Q: What does r²SCAN give for Cd substituting for Cu (site 1 of 2) in Ti2IrNiCu2Al2 (space group P-4m2) (1 in 8)?
A: The a-axis length is 4.251 Å, the unit cell dimension c is 6.067 Å, the ⟨dNN⟩ (dopant site, 8-fold coordination) is 2.672 Å and the volumetric strain based on volume per atom is 2.076 %.

Task: estimate the r²SCAN result for Al3N2P (space group I-4m2).
Answer: a-axis length 3.375 Å and unit cell dimension c 13.88 Å

Task: estimate the r²SCAN result for Hg substituting for Al in TiNbMoAl (space group P4mm) (1 in 8).
Answer: a-axis length 3.276 Å, unit cell dimension c 6.170 Å, ⟨dNN⟩ (dopant site, 14-fold coordination) 3.016 Å and volumetric strain based on volume per atom 0.910 %

When CdBr2 (P63mc) is measured, a = 3.985, c = 12.561 Å (Cd(OH)Cl type (C27)). When CdBr2 (R-3m) is measured, the density is 5.19 g/cm³ (298 K).
Q: What does HSE06+D3 give for CdBr2 (space group P63mc)?
A: The a-axis length is 4.021 Å, the unit cell dimension c is 12.84 Å, the D_calc is 5.028 g cm⁻³, the mean distance to the closest neighbouring atom is 2.792 Å and the mean interlayer distance is 6.422 Å.

Task: estimate the r²SCAN+rVV10 result for YCuMnTe3 (space group Cmcm).
Answer: a-axis length 4.130 Å, unit-cell parameter b 14.51 Å and unit cell dimension c 11.31 Å

Q: What does r²SCAN give for Sn12GeSiO16 (space group P3m1)?
A: The a-axis length is 7.388 Å and the unit cell dimension c is 11.96 Å.

Q: What does GGA-PBEsol give for MnCo2Zn (space group Fm-3m)?
A: The a-axis length is 5.601 Å, the D_calc is 9.003 g cm⁻³, the mean distance to the closest neighbouring atom is 2.425 Å and the average distance between Zn and its 8 nearest neighbours is 2.425 Å.

Task: estimate the r²SCAN result for RbAg3CdC6N6 (space group P312).
Answer: a-axis length 7.086 Å and unit cell dimension c 8.276 Å

Q: What does r²SCAN give for Ga substituting for B in Hf2Ru6B (space group Fm-3m) (1 in 4)?
A: The a-axis length is 8.082 Å, the ⟨dNN⟩ (dopant site, 6-fold coordination) is 2.342 Å and the volumetric strain based on volume per atom is 3.114 %.

Q: What does r²SCAN give for NbMo5Ir2 (space group P-4m2)?
A: The a-axis length is 4.994 Å and the unit cell dimension c is 5.001 Å.

Task: estimate the GGA-PBEsol result for a (110)-oriented film of Zr3Ti2Zn (slab thickness of about 9 Å).
Answer: a-axis length 4.299 Å, unit-cell parameter b 12.35 Å, mean distance to the closest neighbouring atom 2.838 Å and distance between the outermost atomic planes 6.488 Å

Task: estimate the GGA-PBEsol result for MnNi6Sb (space group P-6m2) (remark: not the ground state).
Answer: a-axis length 5.102 Å and unit cell dimension c 4.131 Å

Task: estimate the r²SCAN result for a gold substitutional on molybdenum (Au_Mo) in MgMoN2 (space group P6_3/mmc) (1/8 substitution).
Answer: a-axis length 2.947 Å, unit cell dimension c 10.54 Å, ⟨dNN⟩ (dopant site, 6-fold coordination) 2.309 Å and volumetric strain based on volume per atom 2.757 %

Task: estimate the r²SCAN result for a sulfur substitutional on iodine (S_I) in a sheet of LaPtI (1/8 substitution).
Answer: a-axis length 4.467 Å, distance between the outermost atomic planes 8.131 Å, ⟨dNN⟩ (dopant site, 3-fold coordination) 2.792 Å and change in the in-plane area per atom 2.109 %

Task: estimate the r²SCAN result for Cd substituting for Pb (site 2 of 2) in Pb3O4 (space group Pbam) (1 in 12).
Answer: a-axis length 6.916 Å, unit-cell parameter b 9.935 Å, unit cell dimension c 3.461 Å, ⟨dNN⟩ (dopant site, 6-fold coordination) 2.596 Å and volumetric strain based on volume per atom -0.337 %

Task: estimate the r²SCAN result for PbHfO3 (space group R-3).
Answer: a-axis length 5.498 Å, unit cell dimension c 19.96 Å, D_calc 8.267 g cm⁻³, mean distance to the closest neighbouring atom 2.120 Å and closest atom–atom distance 2.082 Å